DFT results

GaAsO3 [Pnma]
functional: r2SCAN meta-GGA
formation enthalpy: -1.49 eV/atom

α-SnO [P4/nmm, #129]
functional: HSE06 with spin-orbit coupling
calculated VBM–CBM gap: 0.27 eV
measured: band gap = 0.7 eV (indirect, approximate)

Ge1 Mn4 Pb1 [P4/nmm, #129]
functional: r2SCAN meta-GGA
mass per unit volume: 7.80 g/cm³
energy of cohesion: 3.24 eV/atom
total density of states (TDOS) at E_F: 0.738 per eV per atom

Al3 V1 Zr2 [R-3m, #166]
functional: r2SCAN meta-GGA
atomic volume: 17.9 A^3/atom

MgHf(BO3)2 [R-3]
functional: r2SCAN meta-GGA
mass per unit volume: 5.46 g/cm³
ΔE vs. competing phases: 5 meV per atom
energy of cohesion: 6.81 eV/atom

Ba2 Nb1 O4 [I4/mmm, #139]
functional: r2SCAN+rVV10
mass per unit volume: 6.43 g/cm³
ΔE vs. competing phases: 3 meV per atom
energy of cohesion: 6.32 eV/atom
total density of states (TDOS) at E_F: 0.27 per eV per atom

Au1 Nb2(001) [P4/nmm, #129], slab: large
functional: RPBE
E_ad of H using RPBE: 0.08 eV
E_ad of Cl using RPBE: -0.65 eV
ΔE_H* − ΔE_Cl* (RPBE): 0.72 eV

Ba6 Na4 Rb2 Sr3 Te12 [P-3m1, #164]
functional: rev-vdW-DF2
mass per unit volume: 4.50 g/cm³
ΔE vs. competing phases: 46 meV per atom

O3-NaRhO2
functional: HSE06 hybrid DFT
formation enthalpy: -1.30 eV/atom

Hg1 Mo1 Te2 [P-6m2, #187]
functional: HSE06 hybrid DFT
calculated VBM–CBM gap: 1.41 eV

Ga2 Mn1 O4 [P4122, #91]
functional: r2SCAN+U
shear elastic modulus: 83 GPa
modulus of elasticity in tension: 218 GPa

Ba4 Nb4 O13 Ti2 [Fmm2, #42]
functional: r2SCAN meta-GGA
bulk elastic modulus: 141 GPa

C1b MnNiSb
functional: r2SCAN meta-GGA
max. atomic moment: 3.88 μ_B
saturation magnetic polarisation J_s: 0.93 T
magnitude of the spin polarization at the Fermi level: 56 %
energy of the lowest non-ferromagnetic order relative to the ferromagnetic state: 162 meV per magnetic atom
measured: ordered moment = 3.85 μB (half-Heusler, for Mn, spin moment only, XMCD sum rules), saturation magnetisation = 0.842 T (C1_b half-Heusler)

Ge4 O10 Pb1 [Pnnm, #58]
functional: G0W0 from r2SCAN
bandgap calculated with G0W0: 2.75 eV

Ca1 N4 Na1 Ta2 [R-3m, #166]
functional: DFT (PBEsol)
shear elastic modulus: 118 GPa
modulus of elasticity in tension: 286 GPa

A15 V3Sb(111)
functional: DFT (PBEsol)
surface energy: 2.45 J/m²